DFT results

r2SCAN gives alpha-Zr (P63/mmc) (at 4 GPa) a phonon-limited resistivity at 300 K of 41 μΩ cm. As measured, Zr (α, hcp, P63/mmc) at ambient pressure has a resistivity of 41 μΩ cm (298 K).